First-principles data

r2SCAN+rVV10 with HSE06 band edges + a hydrogenic model with r2SCAN's band mass predicts that a nitrogen substitutional on tellurium (NTe) in rhombohedral Sb2Te3 (substitutional on Wyckoff letter c (multiplicity 6), antimony coordination number 3, mean neighbour distance 3.00 Å) (remark: an unsure finite-size correction; spin-orbit coupling matters here, and is left out; this method missed its lab check) has a (0/-) defect level above the top of the valence band of 0.00 eV and a (0/-) defect level below the bottom of the conduction band of 0.43 eV.